First-principles data

With DFT (PBEsol), we obtain for CdHg3S4 [Amm2] an energy of mixing from HgS and CdS in the P42/mnm structure of 3.412 meV/atom.